Calculated properties

AlNbO$_{4}$ (aluminum orthoniobate) (P2/c) | GW (G₀W₀@r2SCAN) | theoretical direct band gap 5.127 eV